Relaxed structures from a DFT study of the reaction Pt(MeCp)Me3 → Pt(MeCp)Me2* + Me* (dissociative adsorption) on bare Rh(111)

They can include metastable forms and reference structures, such as a clean host or a free molecule. Learned potentials proposed many of the starting structures, and made any amorphous part.

A slab (C9H16PtRh64, net moment 1.8 μB), relaxed in r2SCAN+rVV10 with the first 32 atoms held:
90
Lattice="10.7142 0 0 -5.3571 9.2788 0 0 0 25" pbc="T T F"
Rh 0 1.546 6
Rh 2.679 1.546 6
Rh 5.357 1.546 6
Rh 8.036 1.546 6
Rh -1.339 3.866 6
Rh 1.339 3.866 6
Rh 4.018 3.866 6
Rh 6.696 3.866 6
Rh -2.679 6.186 6
Rh 0 6.186 6
Rh 2.679 6.186 6
Rh 5.357 6.186 6
Rh -4.018 8.506 6
Rh -1.339 8.506 6
Rh 1.339 8.506 6
Rh 4.018 8.506 6
Rh 1.339 0.773 8.187
Rh 4.018 0.773 8.187
Rh 6.696 0.773 8.187
Rh 9.375 0.773 8.187
Rh 0 3.093 8.187
Rh 2.679 3.093 8.187
Rh 5.357 3.093 8.187
Rh 8.036 3.093 8.187
Rh -1.339 5.413 8.187
Rh 1.339 5.413 8.187
Rh 4.018 5.413 8.187
Rh 6.696 5.413 8.187
Rh -2.679 7.732 8.187
Rh 0 7.732 8.187
Rh 2.679 7.732 8.187
Rh 5.357 7.732 8.187
Rh 0.001 0.003 10.34
Rh 2.681 0.003 10.337
Rh 5.349 0.008 10.323
Rh 1.341 2.316 10.338
Rh 9.369 2.32 10.327
Rh -0.005 4.638 10.339
Rh 2.695 4.63 10.342
Rh 5.359 4.641 10.348
Rh 1.347 6.947 10.328
Rh -1.351 6.955 10.335
Rh 4.034 6.952 10.342
Rh 8.026 0.002 10.357
Rh 4.019 2.34 10.361
Rh 6.692 2.328 10.368
Rh 8.025 4.636 10.358
Rh 6.684 6.951 10.354
Rh 2.667 1.544 12.493
Rh 5.346 1.538 12.492
Rh -1.33 3.868 12.544
Rh 1.346 3.873 12.468
Rh -2.651 6.218 12.481
Rh -0.003 6.188 12.482
Rh 2.655 6.2 12.461
Rh -4.009 8.529 12.489
Rh -1.344 8.506 12.527
Rh 1.359 8.475 12.482
Rh 4.027 8.504 12.475
Rh -0.004 1.548 12.553
Rh 8.034 1.534 12.567
Rh 6.681 3.876 12.56
Rh 4 3.868 12.697
Rh 5.36 6.215 12.659
C -1.264 2.368 14.207
Pt 5.714 0.094 14.623
H -0.376 1.862 14.649
H 8.553 1.881 14.643
H -1.246 3.418 14.593
C 6.21 4.16 14.593
C 6.066 5.627 14.643
C 4.839 3.625 14.686
C 3.897 4.701 14.744
C 4.674 5.959 14.691
H 6.86 6.279 14.991
H 4.639 2.625 15.059
H 7.013 3.674 15.143
H 1.89 5.421 15.097
H 4.273 6.887 15.085
H 2.087 3.669 15.284
C 2.57 4.636 15.442
H -1.987 8.563 15.389
H 7.962 0.212 15.924
C -1.01 8.535 15.878
H -0.709 7.499 16.053
C 6.923 0.261 16.259
H 2.72 4.773 16.52
H 6.731 1.227 16.738
H -1.037 9.077 16.827
H 1.38 8.743 16.982

A slab (C9H16PtRh64, net moment 0.7 μB), relaxed in r2SCAN+rVV10 with the first 32 atoms held:
90
Lattice="10.7142 0 0 -5.3571 9.2788 0 0 0 25" pbc="T T F"
Rh 0 1.546 6
Rh 2.679 1.546 6
Rh 5.357 1.546 6
Rh 8.036 1.546 6
Rh -1.339 3.866 6
Rh 1.339 3.866 6
Rh 4.018 3.866 6
Rh 6.696 3.866 6
Rh -2.679 6.186 6
Rh 0 6.186 6
Rh 2.679 6.186 6
Rh 5.357 6.186 6
Rh -4.018 8.506 6
Rh -1.339 8.506 6
Rh 1.339 8.506 6
Rh 4.018 8.506 6
Rh 1.339 0.773 8.187
Rh 4.018 0.773 8.187
Rh 6.696 0.773 8.187
Rh 9.375 0.773 8.187
Rh 0 3.093 8.187
Rh 2.679 3.093 8.187
Rh 5.357 3.093 8.187
Rh 8.036 3.093 8.187
Rh -1.339 5.413 8.187
Rh 1.339 5.413 8.187
Rh 4.018 5.413 8.187
Rh 6.696 5.413 8.187
Rh -2.679 7.732 8.187
Rh 0 7.732 8.187
Rh 2.679 7.732 8.187
Rh 5.357 7.732 8.187
Rh 2.681 0 10.336
Rh 10.712 0 10.338
Rh 1.34 2.319 10.336
Rh 4.02 2.318 10.345
Rh 6.691 2.316 10.348
Rh 9.372 2.318 10.338
Rh 0 4.64 10.337
Rh 2.679 4.639 10.338
Rh 5.358 4.638 10.339
Rh 8.034 4.638 10.338
Rh -1.338 6.96 10.336
Rh 1.339 6.962 10.346
Rh 4.017 6.96 10.339
Rh 6.696 6.959 10.339
Rh 2.671 9.276 10.35
Rh 5.358 0.001 10.355
Rh 0.002 1.547 12.499
Rh 2.663 1.547 12.495
Rh 5.355 1.563 12.537
Rh 8.054 1.557 12.491
Rh -1.337 3.868 12.501
Rh 1.337 3.865 12.5
Rh 4.012 3.877 12.494
Rh 6.703 3.879 12.497
Rh -2.68 6.185 12.499
Rh -0.008 6.171 12.493
Rh 2.685 6.175 12.494
Rh 5.359 6.187 12.502
Rh -4.02 8.504 12.498
Rh -1.353 8.497 12.491
Rh 1.351 8.493 12.541
Rh 4.032 8.505 12.497
H 4.805 1.395 14.421
H 0.874 8.06 14.422
H 6.462 1.91 15.036
H -2.344 7.819 15.029
H 2.158 9.25 15.001
H 2.322 1.285 15.084
C 5.437 1.662 15.314
C 1.433 8.491 15.299
H 4.963 2.533 15.773
H 1.958 7.655 15.767
C -2.03 8.102 16.029
C 2.113 1.117 16.149
H 1.056 0.845 16.215
Pt -0.056 9.264 16.489
C 2.966 0.03 16.703
H 2.26 2.057 16.682
H -0.805 6.351 16.687
H 7.598 1.276 16.904
C -1.232 7.316 16.917
C 6.866 0.809 17.562
C -1.793 9.274 17.995
H 7.355 0.02 18.134
C -1.082 8.031 18.13
H 6.464 1.563 18.241
H 3.466 0.758 18.753
H -0.538 7.702 19.001

A slab (C9H16PtRh64, net moment 2.6 μB), relaxed in r2SCAN+rVV10 with the first 32 atoms held:
90
Lattice="10.7142 0 0 -5.3571 9.2788 0 0 0 25" pbc="T T F"
Rh 0 1.546 6
Rh 2.679 1.546 6
Rh 5.357 1.546 6
Rh 8.036 1.546 6
Rh -1.339 3.866 6
Rh 1.339 3.866 6
Rh 4.018 3.866 6
Rh 6.696 3.866 6
Rh -2.679 6.186 6
Rh 0 6.186 6
Rh 2.679 6.186 6
Rh 5.357 6.186 6
Rh -4.018 8.506 6
Rh -1.339 8.506 6
Rh 1.339 8.506 6
Rh 4.018 8.506 6
Rh 1.339 0.773 8.187
Rh 4.018 0.773 8.187
Rh 6.696 0.773 8.187
Rh 9.375 0.773 8.187
Rh 0 3.093 8.187
Rh 2.679 3.093 8.187
Rh 5.357 3.093 8.187
Rh 8.036 3.093 8.187
Rh -1.339 5.413 8.187
Rh 1.339 5.413 8.187
Rh 4.018 5.413 8.187
Rh 6.696 5.413 8.187
Rh -2.679 7.732 8.187
Rh 0 7.732 8.187
Rh 2.679 7.732 8.187
Rh 5.357 7.732 8.187
Rh 5.365 0.009 10.305
Rh 1.342 2.304 10.349
Rh 6.698 2.32 10.333
Rh -2.677 4.638 10.326
Rh 2.675 4.631 10.332
Rh -1.344 6.973 10.33
Rh 1.335 6.959 10.337
Rh 4.022 6.961 10.334
Rh -5.346 9.277 10.344
Rh 2.661 0.008 10.379
Rh 8.045 0.011 10.357
Rh -1.323 2.311 10.35
Rh 4.001 2.307 10.362
Rh -0.003 4.63 10.371
Rh 5.368 4.634 10.354
Rh -4.018 6.979 10.353
Rh 0.032 1.513 12.542
Rh 5.35 1.528 12.479
Rh 8.034 1.526 12.531
Rh -1.334 3.875 12.525
Rh 1.343 3.894 12.492
Rh 4.027 3.889 12.486
Rh 6.682 3.866 12.524
Rh -2.692 6.172 12.459
Rh -0.007 6.196 12.527
Rh 2.672 6.187 12.491
Rh 5.345 6.185 12.497
Rh -1.296 8.534 12.458
Rh 1.344 8.498 12.488
Rh 4.006 8.482 12.488
Rh 2.72 1.568 12.743
Rh -4.028 8.475 12.727
C 8.012 3.087 14.168
C 0.544 1.285 14.552
C 1.784 2.074 14.632
H 8.01 2.057 14.594
H -1.807 3.606 14.582
H 7.128 3.606 14.602
Pt -2.109 7.454 14.654
C -4.399 9.147 14.738
C 2.909 1.225 14.903
H 1.785 3.139 14.863
H 5.051 1.144 15.12
H -0.349 1.645 15.066
H 5.595 8.469 15.189
H 4.357 2.767 15.288
C -3.015 9.17 15.315
C 4.191 1.709 15.503
H 0.235 8.038 15.616
H 6.556 6.185 15.672
H -0.181 6.355 16.031
C -0.553 7.382 15.991
C -3.154 6.35 16.071
H -2.649 5.393 16.216
H -2.983 9.069 16.411
H 4.174 1.569 16.592
H -3.205 6.88 17.024
H -0.875 7.694 16.987

A slab (C9H16PtRh64, net moment 2.4 μB), relaxed in r2SCAN+rVV10 with the first 32 atoms held:
90
Lattice="10.7142 0 0 -5.3571 9.2788 0 0 0 25" pbc="T T F"
Rh 0 1.546 6
Rh 2.679 1.546 6
Rh 5.357 1.546 6
Rh 8.036 1.546 6
Rh -1.339 3.866 6
Rh 1.339 3.866 6
Rh 4.018 3.866 6
Rh 6.696 3.866 6
Rh -2.679 6.186 6
Rh 0 6.186 6
Rh 2.679 6.186 6
Rh 5.357 6.186 6
Rh -4.018 8.506 6
Rh -1.339 8.506 6
Rh 1.339 8.506 6
Rh 4.018 8.506 6
Rh 1.339 0.773 8.187
Rh 4.018 0.773 8.187
Rh 6.696 0.773 8.187
Rh 9.375 0.773 8.187
Rh 0 3.093 8.187
Rh 2.679 3.093 8.187
Rh 5.357 3.093 8.187
Rh 8.036 3.093 8.187
Rh -1.339 5.413 8.187
Rh 1.339 5.413 8.187
Rh 4.018 5.413 8.187
Rh 6.696 5.413 8.187
Rh -2.679 7.732 8.187
Rh 0 7.732 8.187
Rh 2.679 7.732 8.187
Rh 5.357 7.732 8.187
Rh 2.681 0.001 10.343
Rh 8.033 0.001 10.333
Rh 1.342 2.327 10.32
Rh 4.03 2.338 10.347
Rh 9.37 2.323 10.328
Rh 6.703 2.354 10.338
Rh 0.001 4.643 10.339
Rh 4.026 6.943 10.344
Rh 6.685 6.946 10.344
Rh -1.352 6.956 10.349
Rh 1.345 6.957 10.337
Rh 5.36 0.005 10.354
Rh 2.698 4.642 10.375
Rh 5.355 4.629 10.364
Rh 8.022 4.638 10.355
Rh 5.346 9.265 10.353
Rh 5.409 1.519 12.439
Rh -0.001 1.548 12.483
Rh 2.623 1.539 12.475
Rh 8.053 1.566 12.478
Rh -1.317 3.86 12.488
Rh 1.322 3.859 12.493
Rh -2.658 6.202 12.491
Rh -0.03 6.182 12.491
Rh 2.65 6.177 12.515
Rh -4.017 8.513 12.496
Rh -1.349 8.531 12.532
Rh 1.324 8.508 12.534
Rh 4.032 8.516 12.527
Rh 5.352 6.156 12.557
Rh 6.722 3.838 12.725
Rh 3.984 3.858 12.72
C 2.634 7.771 14.174
Pt 4.095 1.633 14.642
C 6.685 4.914 14.622
C 5.373 5.574 14.559
H 2.623 6.751 14.608
H 1.753 8.295 14.609
H 3.534 8.289 14.579
C 4.371 4.484 14.733
C 6.538 3.509 14.881
H -3.114 5.459 14.852
H 7.595 1.641 15.093
H 5.236 6.523 15.082
H 3.424 4.735 15.205
H 8.611 3.078 15.268
C 5.103 3.302 15.299
H 1.874 2.745 15.455
C 7.622 2.668 15.481
H -1.016 8.642 15.899
H 5.857 0.299 16.018
C 2.53 2.026 15.952
C 4.769 0.349 16.097
H 1.99 1.096 16.136
H 5.039 3.222 16.396
H 7.493 2.605 16.569
H 2.904 2.434 16.894
H 4.485 0.682 17.097

A slab (C9H16PtRh64, net moment 2.6 μB), relaxed in r2SCAN+rVV10 with the first 32 atoms held:
90
Lattice="10.7142 0 0 -5.3571 9.2788 0 0 0 25" pbc="T T F"
Rh 0 1.546 6
Rh 2.679 1.546 6
Rh 5.357 1.546 6
Rh 8.036 1.546 6
Rh -1.339 3.866 6
Rh 1.339 3.866 6
Rh 4.018 3.866 6
Rh 6.696 3.866 6
Rh -2.679 6.186 6
Rh 0 6.186 6
Rh 2.679 6.186 6
Rh 5.357 6.186 6
Rh -4.018 8.506 6
Rh -1.339 8.506 6
Rh 1.339 8.506 6
Rh 4.018 8.506 6
Rh 1.339 0.773 8.187
Rh 4.018 0.773 8.187
Rh 6.696 0.773 8.187
Rh 9.375 0.773 8.187
Rh 0 3.093 8.187
Rh 2.679 3.093 8.187
Rh 5.357 3.093 8.187
Rh 8.036 3.093 8.187
Rh -1.339 5.413 8.187
Rh 1.339 5.413 8.187
Rh 4.018 5.413 8.187
Rh 6.696 5.413 8.187
Rh -2.679 7.732 8.187
Rh 0 7.732 8.187
Rh 2.679 7.732 8.187
Rh 5.357 7.732 8.187
Rh 5.366 0.009 10.305
Rh 1.342 2.304 10.35
Rh 6.698 2.32 10.333
Rh -2.677 4.638 10.326
Rh 2.675 4.631 10.332
Rh -1.344 6.973 10.33
Rh 1.335 6.958 10.337
Rh 4.023 6.961 10.334
Rh -5.347 9.277 10.344
Rh 2.661 0.008 10.378
Rh 8.045 0.011 10.357
Rh -1.323 2.311 10.351
Rh 4.001 2.308 10.362
Rh -0.003 4.63 10.37
Rh 5.368 4.634 10.355
Rh -4.018 6.979 10.353
Rh 0.032 1.512 12.543
Rh 5.35 1.528 12.48
Rh 8.035 1.526 12.532
Rh -1.335 3.875 12.525
Rh 1.343 3.894 12.492
Rh 4.027 3.889 12.486
Rh 6.682 3.867 12.524
Rh -2.692 6.172 12.459
Rh -0.008 6.197 12.528
Rh 2.672 6.186 12.491
Rh 5.345 6.185 12.498
Rh -1.297 8.534 12.458
Rh 1.344 8.498 12.488
Rh 4.005 8.482 12.487
Rh 2.72 1.567 12.743
Rh -4.028 8.476 12.723
C 8.016 3.088 14.168
C 0.543 1.281 14.552
C 1.784 2.07 14.634
H 8.013 2.058 14.594
H -1.803 3.606 14.584
H 7.132 3.608 14.601
Pt -2.105 7.454 14.653
C -4.4 9.143 14.736
C 2.907 1.222 14.906
H 1.785 3.136 14.864
H 5.051 1.151 15.105
H -0.349 1.641 15.068
H 5.594 8.463 15.185
H 4.35 2.767 15.308
C -3.017 9.166 15.314
C 4.191 1.704 15.505
H 0.254 8.023 15.591
H 6.574 6.172 15.682
C -0.545 7.392 15.987
C -3.135 6.342 16.075
H -0.192 6.361 16.06
H -2.624 5.387 16.215
H -2.987 9.063 16.41
H 4.182 1.542 16.591
H -3.184 6.869 17.03
H -0.861 7.742 16.973

A slab (C9H16PtRh64, net moment 2.6 μB), relaxed in r2SCAN+rVV10 with the first 32 atoms held:
90
Lattice="10.7142 0 0 -5.3571 9.2788 0 0 0 25" pbc="T T F"
Rh 0 1.546 6
Rh 2.679 1.546 6
Rh 5.357 1.546 6
Rh 8.036 1.546 6
Rh -1.339 3.866 6
Rh 1.339 3.866 6
Rh 4.018 3.866 6
Rh 6.696 3.866 6
Rh -2.679 6.186 6
Rh 0 6.186 6
Rh 2.679 6.186 6
Rh 5.357 6.186 6
Rh -4.018 8.506 6
Rh -1.339 8.506 6
Rh 1.339 8.506 6
Rh 4.018 8.506 6
Rh 1.339 0.773 8.187
Rh 4.018 0.773 8.187
Rh 6.696 0.773 8.187
Rh 9.375 0.773 8.187
Rh 0 3.093 8.187
Rh 2.679 3.093 8.187
Rh 5.357 3.093 8.187
Rh 8.036 3.093 8.187
Rh -1.339 5.413 8.187
Rh 1.339 5.413 8.187
Rh 4.018 5.413 8.187
Rh 6.696 5.413 8.187
Rh -2.679 7.732 8.187
Rh 0 7.732 8.187
Rh 2.679 7.732 8.187
Rh 5.357 7.732 8.187
Rh 4.015 2.321 10.326
Rh 9.367 2.311 10.346
Rh 2.679 4.639 10.332
Rh 8.035 4.635 10.333
Rh 1.344 6.947 10.302
Rh -1.337 6.964 10.337
Rh 6.69 6.967 10.333
Rh 0.014 9.277 10.333
Rh 2.672 0.009 10.369
Rh 8.05 0.01 10.373
Rh 10.698 0.005 10.351
Rh 1.325 2.311 10.35
Rh 6.714 2.31 10.357
Rh 0.004 4.626 10.358
Rh 5.348 4.634 10.355
Rh 4.016 6.98 10.363
Rh -0.037 1.539 12.539
Rh 2.688 1.539 12.524
Rh 5.356 1.563 12.467
Rh -1.35 3.892 12.489
Rh 1.327 3.882 12.529
Rh 4.027 3.88 12.525
Rh 6.698 3.879 12.496
Rh -2.677 6.195 12.488
Rh -0.004 6.191 12.487
Rh 2.668 6.203 12.478
Rh 5.368 6.171 12.489
Rh -3.996 8.49 12.491
Rh -1.328 8.507 12.529
Rh 1.346 8.46 12.454
Rh 8.022 1.579 12.74
Rh 4.013 8.467 12.741
C 2.685 3.117 14.165
C -0.481 1.217 14.551
H 2.693 2.086 14.586
H 1.791 3.633 14.587
H 3.571 3.631 14.598
C 4.916 9.028 14.626
Pt 6.172 0.392 14.657
C 8.811 1.621 14.766
H -4.885 8.479 14.855
C 3.603 8.524 14.878
H -1.487 3.727 14.994
H 0.291 1.793 15.066
C 8.11 0.404 15.316
H 3.417 7.529 15.266
C 8.597 2.947 15.445
H 7.564 3.288 15.39
H 0.645 7.228 15.521
H 5.489 2.668 15.771
H -0.845 8.113 15.949
C 0.246 8.159 15.932
C 5.474 1.648 16.159
H 8.013 0.425 16.413
H 4.45 1.362 16.41
H 8.878 2.877 16.506
H 0.626 8.332 16.942
H 6.098 1.579 17.054
